Crystal	Symmetry	System	Theory	max. power factor/τ (Seebeck magnitude ≥ 100 μV/K, T = 300 K) [×10¹⁰ W/(m K² s)]
Rh2WO6	P4_2/mnm, No. 136	electron transport	HSE06 with spin–orbit coupling	3.3